Simulation summary

| compound | space group | case | theory | remark | result |
|---|---|---|---|---|---|
| 3C-SiC | F-43m | +0.75% shear strain between [110] and [001] | GGA-PBEsol | - | E(ε) − E(0) 0.441 meV/atom; σ_shear 1.828 GPa |
| HfRhIrSn | #216 | - | r2SCAN-L | - | heat of formation -0.67 eV/atom |
| ordered MgS0.25Te0.75 | #160 | - | PET-OMat-S (machine-learned potential) | - | shear modulus (VRH average) 12.59 GPa; aggregate Young's modulus Y (VRH) 33.92 GPa; c11 56.36 GPa; c12 28.10 GPa; c13 24.75 GPa; c33 65.46 GPa |
| BaSnAs | #11 | - | LDA | doubtful | density of states N(E) averaged over approximately E_F ± 0.2 eV 0.591 states/eV per atom |
| CoPtNi | #44 | - | HSE | - | net magnetic moment μ 1.12 μB per atom |
| Rb2AuBr | #166 | fixed Rb2AuCl cell | revM11 | - | calculated energy gap 7.20 eV |
| HgBiAs | R3m | - | WC | - | V/N 25.5 Å3/atom |
| SrV2PdO8 | #147 | - | PET-MAD-S 1.6 (machine-learned potential) | - | V/N 13.5 Å3/atom |